Compound & Space group & System & Theory & Remark & Result \\
\hline
hydroxylated monoclinic HfO2(-111), with 2.3 terminal OH and 2.3 bridging OH per nm² & - & band of the umbrella of CH3 bonded to Al (one mode per cell) at the reacting site after the step O-H* + AlMe3 → O-AlMe2* + CH4, 1.3 nm² cell & rev-vdW-DF2 & not checked against measurements; the product may have lower forms & absolute IR intensity A per cell (E-field perpendicular to the surface) 13 km/mol \\
ZnF2(110) with one added ZnF2 unit & - & ligand transfer F* + SiCl2(CH3)2 → Cl* + SiFCl(CH3)2, which hands Cl to the added Zn atom (originally bonded to 5 F), 1.65 nm² cell & r2SCAN+rVV10 & - & atomic charge of the reacting Zn atom at the transition state from Bader analysis 1.46 e; atomic charge of the reacting F atom at the transition state from Bader analysis -0.80 e; atomic charge of the reacting Si atom at the transition state from Bader analysis 2.92 e; atomic charge of the reacting Cl atom at the transition state from Bader analysis -0.70 e \\
defect-free CsCl-type IrAl & - & pulled normal to (112) at 0 K with the lateral lattice held and no shear, in its smallest cell, which allows no slip, tension positive & PBEsol & - & normal stress at 18% elongation 32.2 GPa; normal stress at 21% elongation 33.5 GPa; normal stress at 24% elongation 34.1 GPa; normal stress at 27% elongation 34.4 GPa; normal stress at 30% elongation 34.4 GPa; normal stress at 30.75% elongation 34.4 GPa \\
adsorbed H atom on CH2CHCH2-precovered Mo(321), CH2CHCH2 precoverage 2.7 × 10¹⁴ cm⁻² & - & 1.11 nm² cell & rev-vdW-DF2 & - & smallest bond length between H of the adsorbate and Mo of the surface 1.92 angstrom \\
HfZrO4 & Pc & Sc on Hf's site next to interstitial H, polar orthorhombic phase, Hf and Zr in alternate (001) planes, charge -1, spin 1/2, about C1 symmetry, nucleus: O with 2 Hf at 2.11 to 2.27 Å and 2 Zr at 2.14 to 2.23 Å, 2.23 Å from the atom with the most spin & HSE06 & this charge is never the stable one; the sign means little, as η is near 1 & eQV_zz/h at the ¹⁷O nucleus -1.15 MHz; EFG asymmetry (V_xx − V_yy)/V_zz 0.98 \\
zircon-type HfSiO4 & - & La_Hf, charge 0, spin 1/2, about C1 symmetry & DD-PBE0 on HSE06 geometries & the defect's images may have set the spin's place & sum of Hf atomic spin populations -0.02 electrons; sum of La atomic spin populations 0.00 electrons; sum of O atomic spin populations 1.03 electrons; sum of Si atomic spin populations -0.01 electrons \\
sublimation In2(dmae)2(Me)4(s) → In2(dmae)2(Me)4(g) & - & molecular crystal, space group Pna21 & PBE0-D4//rev-vdW-DF2 & the same calculation in rev-vdW-DF2 missed its lab check on differences between like compounds & energy of sublimation in the static-lattice approximation 107.4 kJ mol⁻¹; molar sublimation enthalpy Δ_subH_m(298 K) 102.9 kJ mol⁻¹; static sublimation energy (D4 dispersion term only) 116.4 kJ mol⁻¹ \\
the aqueous cleavage of the Zr-O bond of ZrF3-OZr(OH)3 (a cluster model of ZrO2) by H2O2 (keeping its O-O bond) & - & 3 further explicit waters, etchant at 1 mol/L, a path on which the metal first binds the new group & ωB97M-V/SMD//B3LYP-D4 & this method missed its lab check; includes the metal's uptake of water; the metal may hold too few waters; forms with a further bridge, which can be much lower, were left out & relative electronic energy of the pre-reactive complex (separated reactants set to zero) -159.3 kJ mol⁻¹; electronic energy ΔE of the first TS (formation of the zirconium-oxygen bond) with the isolated reactants as zero -146.4 kJ mol⁻¹; electronic energy of the 1st intermediate (target bond intact, non-water ligand added to the metal) minus the sum of the electronic energies of the isolated reactants -167.0 kJ mol⁻¹; ΔE(TS2, H transfer) relative to separated reactants -159.7 kJ mol⁻¹; third-step (H transfer) transition-state electronic energy relative to the reactants at infinite separation -180.6 kJ mol⁻¹ \\
Mg at the Σ13 (510)[001] symmetric tilt grain boundary in fcc Cu & - & 1.02 solute atoms per nm² & PBEsol & the same calculation in r2SCAN missed its lab check & solute segregation energy from its most stable site in bulk Cu to the most favourable segregation site (negative for exothermic segregation) -1.07 eV \\
CF2C(O)CHC(CF3)O loss from adsorbed Cu(CF2C(O)CHC(CF3)O) to give Cu* + CF2C(O)CHC(CF3)O* on Al/Cu-terminated η2-CuAl(001) (b < c < a setting) & - & - & optB88-vdW//rev-vdW-DF2 & the same calculation in rev-vdW-DF2 missed its lab check; DFT didn't follow the whole path & E_TS − E_IS, with the adsorbed reactant as initial state 0.47 eV \\
O(Hf)2 dangling-bond defect near the a-HfO2/ML-MoS2 interface & - & 1.2 Å into the amorphous HfO2 from interface 1, total charge 0, reaction: O-H → bare O + H on a nearby anion & HSE06+D3(BJ) & one path at one site in one model; not checked against measurements & barrier for the forward reaction 0.85 eV \\
IrSi & Pnma & rhenium diffusing interstitially, axes b < a < c & PBEsol on r2SCAN geometries & not checked against measurements & diffusion barrier along [010] 1.91 eV; E_m (3D) 2.42 eV; solution energy at the highest saddle point, relative to bulk Re 5.15 eV \\